With RPBE//rev-vdW-DF2, we obtain for N$_{2}$H$_{4}$* → NH$_{2}$NH* + H* on acac-precovered Ru(0001) (2.5 acac/nm²) (1.59 nm² cell, acac: acetylacetonate) (remark: the barrier may be too high, as the path starts above the reactants' lowest state; the clean surface's cell may differ in width) a TS energy shift, covered minus clean surface, gas-referenced of -0.09 eV.